{"formula": "tetragonal AlIn4AuSe8", "sg": "P-42m", "xc": "r2SCAN", "remark": "doubtful", "hole effective mass m_h* harmonically averaged over directions [m_0]": 0.973}
{"formula": "cubic Al2NiMo", "sg": "Fm-3m", "case": "+2% (001) biaxial strain", "xc": "AM05", "average DOS within approximately ±0.2 eV of the Fermi level [states/eV per atom]": 0.889, "mean Fermi speed [10⁵ m/s]": 3.612, "average in-plane stress (σ_xx + σ_yy)/2 (tensile > 0) [GPa]": 3.993}
{"formula": "Ti2WSi2", "sg": "P4/mbm", "xc": "PBEsol+DMFT", "largest persistent d-electron local moment in the paramagnet [μB]": 0.078, "maximum equal-time d-shell moment [μB]": 1.609, "quasiparticle mass renormalisation": 1.080}
{"formula": "Cs2Hg3Hf2S8", "sg": "P-1", "xc": "MACE-MPA-0 (machine-learned potential)", "remark": "without LO-TO splitting", "ω_max(Γ) [cm^-1]": 359}